DFT results

## RbP₂IO₈ in C2/m
r2SCAN results
volume: 15.6 Å³/atom

## K₄AuICl₂ in P2/m
r2SCAN+rVV10 results
theoretical band gap: 3.41 eV

## MgRhF₆ in R3̄
r2SCAN results
magnetisation: 0.12 T

## Ba₂Pt₃AgIn₄ in P4̄m2
r2SCAN results
nearest neighbours (Pt–In): 2.69 Å
nearest neighbours (Ag–In): 2.76 Å
nearest neighbours (Ba–Pt): 3.53 Å

## Ho2Fe3Si5 in P4/mnc
r2SCAN results
bulk modulus: 138 GPa

## La3ZnGe2 in Pnma
r2SCAN results
net magnetic moment: 0.17 μB/atom

## MoF5 in C2/c
r2SCAN+U+rVV10 shifted to the HSE06 gap results
refractive index at long wavelengths: 1.76
electronic permittivity: 3.08
refractive index at 589 nm: 1.81
birefringence at long wavelengths: 0.175
birefringence at 589 nm: 0.190
onset of direct absorption at 1 per μm: 2.15 eV

## Pd₂OF₃ in Pm
r2SCAN results
shear modulus: 27.1 GPa
Young's modulus: 74.1 GPa
Poisson ratio: 0.37
density: 6.14 g/cm³
hydrostatic bulk modulus: 90.4 GPa
universal anisotropy index: 2.7

## Y₂PO in Pmmn
r2SCAN results
wavelength (dip in reflectance): 660 nm
reflectance (dip in reflectance): 19 %

## TiNb₂ in C2/m
r2SCAN results
states at the Fermi level: 1.24 per eV per atom

## half-Heusler ScPtSb in F4̄3m
r2SCAN results
electrons per atom (filled shells, Sc 3d): 1.8
band centre from the valence band top (filled shells, Sc 3d): -2.68 eV
electrons per atom (filled shells, Pt 5d): 9.0
band centre from the valence band top (filled shells, Pt 5d): -4.20 eV
electrons per atom (filled shells, Sb 5s): 1.6
band centre from the valence band top (filled shells, Sb 5s): -10.37 eV

## Ca₄Mg₄Fe₃H₂₂ in P4̄3m
r2SCAN results
bulk modulus: 66 GPa